First-principles data

formula  symmetry  case  theory  remark  result
RbZnAuTe2  Cmme, No. 67  -2.4% biaxial strain in the (010) plane  CHGNet 0.3.0 (machine-learned potential)  -  strain-induced change in total energy 1.665 meV atom⁻¹; mean in-plane stress σ∥ (positive = tensile) -0.310 GPa
HgI  I4/mmm, No. 139  -3% biaxial strain in the (001) plane  rev-vdW-DF2  -  strain-induced change in total energy 6.244 meV atom⁻¹; mean in-plane stress σ∥ (positive = tensile) -0.996 GPa
Cr3Ge  Fm-3m  -1% biaxial strain in the (111) plane  PET-OMat-S (machine-learned potential)  -  strain-induced change in total energy 2.106 meV atom⁻¹; mean in-plane stress σ∥ (positive = tensile) -2.635 GPa
SnGe4Si7  P3m1, No. 156  +1.5% biaxial strain in the (0001) plane  GFN1-xTB (tight binding)  -  strain-induced change in total energy 4.885 meV atom⁻¹; mean in-plane stress σ∥ (positive = tensile) 2.193 GPa
Ca2TeF2  P-3m1, No. 164  -1.5% biaxial strain in the (11-20) plane  r2SCAN meta-GGA  -  strain-induced change in total energy 3.125 meV atom⁻¹; mean in-plane stress σ∥ (positive = tensile) -1.623 GPa
FePtPdNi  Pmm2, No. 25  -3.6% biaxial strain in the (100) plane  MACE-MPA-0 (machine-learned potential)  -  strain-induced change in total energy 33.98 meV atom⁻¹; mean in-plane stress σ∥ (positive = tensile) -11.94 GPa
V10Ru  C2/m  -2% biaxial strain in the (001) plane  PET-OMat-S (machine-learned potential)  -  strain-induced change in total energy 4.551 meV atom⁻¹; mean in-plane stress σ∥ (positive = tensile) -2.941 GPa
ordered TiFeRhGa0.5Al0.5  P-4m2, No. 115  +4.5% shear strain between [100] and [001]  BEEF-vdW  -  strain-induced change in total energy 9.406 meV atom⁻¹; shear stress component 5.036 GPa
ordered AgInSe1.25S0.75  P1, No. 1  +2% biaxial strain in the (001) plane  DFT (PBEsol)  -  strain-induced change in total energy 4.643 meV atom⁻¹; mean in-plane stress σ∥ (positive = tensile) 1.476 GPa
Ta2Nb2CN3  Cm  -2% uniaxial strain along [100]  SevenNet-l3i5 (machine-learned potential)  -  strain-induced change in total energy 5.359 meV atom⁻¹; stress along the uniaxial loading direction (positive for tension) -7.759 GPa
LaYO3  Imma  -2% biaxial strain in the (100) plane  r2SCAN meta-GGA  -  strain-induced change in total energy 11.50 meV atom⁻¹; mean in-plane stress σ∥ (positive = tensile) -5.892 GPa
CdIn2SiO6  R3, No. 146  +3% uniaxial strain along [0001]  r2SCAN meta-GGA  -  strain-induced change in total energy 6.488 meV atom⁻¹; stress along the uniaxial loading direction (positive for tension) 6.436 GPa
Ba2Bi2O5  Ima2  -4.5% biaxial strain in the (001) plane  DFT (PBEsol)  -  strain-induced change in total energy 35.62 meV atom⁻¹; mean in-plane stress σ∥ (positive = tensile) -6.856 GPa
SrAu2GeO4  I222, No. 23  -1% uniaxial strain along [010]  PET-MAD-S 1.6 (machine-learned potential)  -  strain-induced change in total energy 0.611 meV atom⁻¹; stress along the uniaxial loading direction (positive for tension) -1.163 GPa
Ta2Nb2VC5  R3m  +0.75% biaxial strain in the (0001) plane  MACE-MPA-0 (machine-learned potential)  -  strain-induced change in total energy 2.224 meV atom⁻¹; mean in-plane stress σ∥ (positive = tensile) 4.321 GPa
Mg2Ga2S5  P-3m1, No. 164  -1% biaxial strain in the (0001) plane  rev-vdW-DF2  -  strain-induced change in total energy 1.956 meV atom⁻¹; mean in-plane stress σ∥ (positive = tensile) -1.455 GPa
TiNi4Al5  P4/mmm, No. 123  +1% biaxial strain in the (001) plane  SevenNet-0 (machine-learned potential)  -  strain-induced change in total energy 0.729 meV atom⁻¹; mean in-plane stress σ∥ (positive = tensile) 0.912 GPa
InBr  Cmcm, No. 63  -3% biaxial strain in the (010) plane  DFT-LDA  -  strain-induced change in total energy 8.526 meV atom⁻¹; mean in-plane stress σ∥ (positive = tensile) -1.594 GPa
chalcopyrite AgGaSe2  I-42d, No. 122  +1.5% shear strain between [110] and [001]  PET-OMAD-S (machine-learned potential)  -  strain-induced change in total energy 0.384 meV atom⁻¹; shear stress component 0.317 GPa
chalcopyrite CuGaS2  -  -2.4% biaxial strain in the (110) plane  r2SCAN meta-GGA  -  strain-induced change in total energy 11.47 meV atom⁻¹; mean in-plane stress σ∥ (positive = tensile) -4.094 GPa
Ca3SiO  Imma, No. 74  -2% uniaxial strain along [100]  MACE-MPA-0+D3(BJ) (machine-learned potential)  -  strain-induced change in total energy 3.078 meV atom⁻¹; stress along the uniaxial loading direction (positive for tension) -2.418 GPa
Nb2W5  R-3m  +2% biaxial strain in the (11-20) plane  MACE-MPA-0 (machine-learned potential)  -  strain-induced change in total energy 18.14 meV atom⁻¹; mean in-plane stress σ∥ (positive = tensile) 8.372 GPa
BaPb3  R-3m, No. 166  +0.75% uniaxial strain along [0001]  DFT (PBEsol)  doubtful  strain-induced change in total energy 0.313 meV atom⁻¹
wakefieldite (YVO4)  -  +2% biaxial strain in the (100) plane, other dimensions held  DFT (PBEsol)  doubtful: two programs disagree under PBEsol  strain-induced change in total energy 10.74 meV atom⁻¹
Au7Ni2  P-31m, No. 162  -1.5% uniaxial strain along [1-100], other dimensions held  EAM (force field)  -  strain-induced change in total energy 2.607 meV atom⁻¹; stress along the uniaxial loading direction (positive for tension) -3.600 GPa
Ti3Nb2C4  C2/m  -2.4% biaxial strain in the (010) plane  PET-OMat-S (machine-learned potential)  -  strain-induced change in total energy 20.65 meV atom⁻¹; mean in-plane stress σ∥ (positive = tensile) -12.10 GPa
zinc-blende BeTe  -  +2.4% uniaxial strain along [110]  PET-MAD-S 1.6 (machine-learned potential)  -  strain-induced change in total energy 3.845 meV atom⁻¹; stress along the uniaxial loading direction (positive for tension) 2.218 GPa
Ta2MoO8  Cmm2, No. 35  +2.4% biaxial strain in the (100) plane  SevenNet-l3i5 (machine-learned potential)  -  strain-induced change in total energy 14.66 meV atom⁻¹; mean in-plane stress σ∥ (positive = tensile) 6.244 GPa
monoclinic Nb12O29  -  +0.8% biaxial strain in the (100) plane  SevenNet-l3i5 (machine-learned potential)  -  strain-induced change in total energy 1.341 meV atom⁻¹; mean in-plane stress σ∥ (positive = tensile) 1.826 GPa
MgGeO3  P21/m  +1.5% uniaxial strain along [010]  MACE-MPA-0+D3(BJ) (machine-learned potential)  -  strain-induced change in total energy 2.147 meV atom⁻¹; stress along the uniaxial loading direction (positive for tension) 3.707 GPa
ordered Cd0.25Hg0.25Zn0.5S  I-42m, No. 121  +2% uniaxial strain along [001], other dimensions held  r2SCAN meta-GGA  -  strain-induced change in total energy 2.146 meV atom⁻¹; stress along the uniaxial loading direction (positive for tension) 1.739 GPa
akimotoite (MgSiO3)  R-3, No. 148  -4.5% uniaxial strain along [1-100], other dimensions held  rigid-ion Morse (force field)  -  strain-induced change in total energy 24.66 meV atom⁻¹; stress along the uniaxial loading direction (positive for tension) -20.23 GPa